Computed values

| formula | space group | case | theory | remark | result |
|---|---|---|---|---|---|
| CuLa2Si2 | C2/m | (010) slab, 8.4 Å slab | HSE | - | work function Φ 3.03 eV |
| VSc2AsO8 | I-4m2 | - | HSE06+BSE | - | binding energy Eb of the lowest-energy direct exciton 1.193 eV; excitation energy of the lowest-lying bright excitonic state 4.179 eV; reflectance R at λ = 589 nm 13.67 %; real refractive index (589 nm) 2.173 |
| InSbS2Se | P21/m | sheet, 2 layers | HSE06+D3 | - | cleavage energy Ecl 0.35 J/m^2 |
| Si10C9Br | P3m1 | middle pair | GGA-PBEsol | doubtful: the reference from which the result counts may be unsound | E_int of the pair (< 0 for attraction) -0.458 eV |
| In5Ga3Te2Se6 | P1 | Pb substituting for In (site 1 of 5), 1 in 10 | rVV10 | - | substitutional energy 1.05 eV |
| PdIr2Y3 | Cmmm | neutral palladium antisite on the yttrium site (Pd_Y) (8-fold site), 24-atom cell, μi = μi(pure element) | r2SCAN+SOC | - | E_f 1.77 eV |
| InSbSe | Cm | - | HSE06+D3 | - | calculated band-gap energy 1.53 eV |
| AlCuLaSi2 | I-4m2 | - | PET-OMat-S (machine-learned potential) | - | compression modulus 94 GPa |